Crystal, Symmetry, Case, Method, Remark, Result
Ta2C, P-3m1, "Cl trapped at a vacancy of C, Cl next to 6 Ta, including the vacancy's formation, Cl taken from HCl with release of H2, removed C referred to the pure element", r2SCAN, not checked against measurements, dissolution energy neglecting zero-point vibrations 5.62 eV; solution energy E_sol including zero-point energy 5.64 eV
α-Al2O3, R-3c, "Ge on Al's site next to a vacancy of O, net spin 0 μB at charge +3 and 1 μB at charge +2, in a metastable form at charge +2", r2SCAN, one charge is never the lowest (negative U); the pair isn't bound at some charges; such values missed their lab check, "Franck–Condon relaxation energy in charge state +3 after a vertical transition from charge state +2 1.56 eV; Huang–Rhys factor S for relaxation in charge state +3 from the geometry of charge state +2 28; effective phonon energy at charge +3, +3/+2 configuration coordinate 48 meV; Franck–Condon relaxation energy in charge state +2 after a vertical transition from charge state +3 1.57 eV; Huang–Rhys factor S for relaxation in charge state +2 from the geometry of charge state +3 28; effective phonon energy at charge +2, +3/+2 configuration coordinate 49 meV"
gas-phase ion-pair formation e⁻ + Sc(NMe2)3 → Sc(NMe2)2⁺ + NMe2⁻ + e⁻, -, -, B2GP-PLYP-D3(BJ)//ωB97X-D3(BJ), not checked against measurements, thermochemical threshold E_th(0 K) 8.63 eV
substitution step from [Pt(OH)4(H2O)2] + C3H4N2 to [Pt(C3H4N2)(OH)4(H2O)] + H2O in water, -, "ligand, in any protonation state: pyrazole", ωB97M-V/SMD//B3LYP-D4 with 12 explicit outer waters, "not checked against measurements, and ωB97M-V/SMD's mean absolute error on binding constants is 2.5 log units", log K at 25 °C 8.4; standard Gibbs free energy of reaction at 25 °C -47.8 kJ/mol
B1 MgO, -, "F_O-Sc_Mg, in its lowest form at each charge", HSE06, not checked against measurements, "V_rel (q = +1, E_F = VBM) 8.2 Å^3; charge-state +1 relaxation volume, Fermi level pinned to the conduction band edge 18.5 Å^3"
wurtzite AlN, P63mc, "Hf_Al-O_N, charge 0, Cs symmetry", HSE06 at r2SCAN's lattice, -, mean O–Al distance (defect O to 2 Al neighbours) 1.791 Å
"CH3CH(CH3)OH(ads) → CH3C(CH3)OH(ads) + H(ads) on Ru(0001) with 1.3 nm⁻² of preadsorbed 1,5-cyclooctadiene", -, "1.59 nm² cell, cod: 1,5-cyclooctadiene", optB88-vdW//rev-vdW-DF2, the same calculation in rev-vdW-DF2 missed its lab check on clean surfaces' barriers, activation energy from the adsorbed reactant 0.93 eV
a-La2Hf2O7, -, "reaction La-O + NH3 → La-NH2 + H-O of one molecule with one La-O bond, at one 2.55 Å bond picked as typical, with the attacked La bonded to 8 O, and the leaving O to 1 Hf and 3 La at angles of 90°, 102° and 103° to the bond", r2SCAN+rVV10, this method missed its lab check on reaction energies; a learned potential made the glass; other bonds change too; the search is unsure in glasses with a metal; the energy may include a settling of the glass, "ΔG_rxn (25 °C, each gas at 1 bar) 1.78 eV; ΔG_rxn (400 °C, each gas at 1 bar) 2.38 eV; ΔG_rxn (900 °C, each gas at 1 bar) 3.12 eV"
"In-Ga-Zn oxide (amorphous, 1:1:2 metal atomic ratio)", -, "O atom (bonded to 2 Ga and 1 Zn; 2.80 Å from the defect) at an O vacancy holding two H (charge 0; as two H on metals; the missing O was bonded to 1 Ga and 2 Zn; nearest metals Ga at 1.9 Å, Zn at 1.9 Å, Zn at 2.1 Å, Zn at 3.1 Å and Ga at 3.3 Å)", LAK on r2SCAN geometries, such values missed their lab check; a learned potential made the glass, NQCC C_Q for ¹⁷O 3.95 MHz
interstitial-type F defect near the boundary of non-crystalline HfO2 on non-crystalline In3GaZn2O8, -, "0.6 Å into the amorphous HfO2 from interface 2, bonded to 1 Hf at charge +1, bonded to 2 Hf at charge -1", HISS, one site in one model; includes a wider rearrangement of the stack; involves a charge at which the stack's own anions bond to each other; not converged with the cell's size; the same calculation in HSE06 missed its lab check, defect effective U parameter centered on charge state 0 -0.79 eV
C on Si's site with added H near the interface of nitrided SiO2 on 4H-SiC(11-20), -, 2.3 Å into the 4H-SiC from interface 1, r2SCAN, one site in one model; the passivant doesn't stay bonded at the defect; the same calculation in HSE06 missed its lab check, "E_t − E_v (+1/0), 4H-SiC 1.32 eV; E_t − E_v (0/-1), 4H-SiC 2.11 eV"
H migration along the Σ5 (210)[001] symmetric tilt grain boundary in fcc Al, -, -, RPBE, the same calculation in r2SCAN missed its lab check, "diffusion activation energy along [001], including any defect formation 0.23 eV; diffusion activation energy along [1-20], including any defect formation 0.23 eV; activation energy in the easiest direction minus the bulk value 0.05 eV; activation energy in the easiest direction minus the bulk value, plus the segregation energy -0.22 eV"
gaseous Mg(allyl), -, name: (allyl)magnesium, binary-encounter-Bethe (BEB) theory on G0W0 levels//ωB97X-D3(BJ), not checked against measurements, total cross section for ionization by electron impact at 8 eV 0.403 Å²; total cross section for ionization by electron impact at 10 eV 1.56 Å²; total cross section for ionization by electron impact at 12 eV 2.53 Å²; total cross section for ionization by electron impact at 15 eV 4.17 Å²; total cross section for ionization by electron impact at 20 eV 6.75 Å²; total cross section for ionization by electron impact at 30 eV 9.96 Å²
gaseous GeCl4(PMe3), -, name: tetrachloro(trimethylphosphine)germanium, binary-encounter-Bethe (BEB) theory on G0W0 levels//ωB97X-D3(BJ), not checked against measurements, total cross section for ionization by electron impact at 10 eV 0.0337 Å²; total cross section for ionization by electron impact at 12 eV 0.995 Å²; total cross section for ionization by electron impact at 15 eV 4.76 Å²; total cross section for ionization by electron impact at 20 eV 12.1 Å²; total cross section for ionization by electron impact at 30 eV 22.0 Å²; total cross section for ionization by electron impact at 50 eV 29.5 Å²
homogeneous gas reaction Ga(C2H5)3 + CH3 → Ga(C2H4)(C2H5)2 + CH4 (abstraction route), -, -, PBE0-D3(BJ)//ωB97X-D3(BJ), the same calculation in ωB97M-V missed its lab check on activation energies, "ΔH‡ (298 K, doublet path, vs. separated reactants) 30.1 kJ/mol"
anatase TiO2 (I41/amd) with Ce/(Ce+Ti) = 1.56% (4.6×10²⁰ cm⁻³), -, "periodic array of neutral dopants, at the undoped r2SCAN lattice, no spin-orbit coupling", TASK on r2SCAN geometries, the same calculation in HSE06 missed its lab check, calculated doped-minus-undoped band gap difference using the host-like band edges 0.024 eV